Simulation summary

compound	system	theory	remark	E_seg at the most stable site (reference: most stable site in bulk Ru, negative = bound) [eV]
Ti impurity at the hcp Ru (10-12)[1-210] symmetric tilt GB	areal solute density 1.46 atoms/nm²	RPBE	the same calculation in r2SCAN missed its lab check	-0.37